First-principles data

According to optB86b-vdW, MnIr7 (Fm-3m) (remark: not the ground state) has a density of states within about 0.2 eV of the Fermi energy of 1.004 states/eV per atom, a spin polarization around the Fermi energy of 27.18 % and a maximum atom-resolved spin moment of 2.530 μB. According to MACE-MPA-0 (machine-learned potential), Cu4HgO5 (No. 87) (remark: without LO-TO splitting) has a highest phonon wavenumber at q = 0 (without LO–TO splitting) of 535 1/cm. When ZnTe (F-43m) is measured, the band gap is 2.3 eV (zincblende). According to GW (G₀W₀@PBEsol), ZnTe (No. 216) has a calculated band gap E_g of 2.14 eV. According to r²SCAN+SOC, Mg3Ta2NbPt6 (Cmmm) has a formation energy per atom of -0.78 eV per atom. According to DD-r²SCANH+SOC, RbLiGeF6 (P312) has a calculated band gap E_g of 13.18 eV. According to DFT-PBEsol, La5YAl2C2 (No. 139) has a bulk modulus B_0 of 63 GPa. According to WC, In2S2Te (No. 109) has a calculated band gap E_g of 1.52 eV. According to rVV10, SbAsTeSe2 (Cm) has a calculated E_g (direct) of 0.352 eV. At the DFT-PBEsol level, SiN2 (No. 205) (uniaxial strain ∥ [111]: +1%) shows a V/N of 7.4 Å³ per atom. According to PET-MAD-S 1.6 (machine-learned potential), TaPdGeSi (No. 31) has a formation energy per atom of -0.22 eV per atom. According to PET-MAD-S 1.6+D3(BJ) (machine-learned potential), LiHfIrGe (No. 216) has a formation energy per atom of -0.72 eV per atom. At the DFT-HSE06 level, KLi5F6 (No. 12) shows a formation energy per atom of -2.90 eV per atom.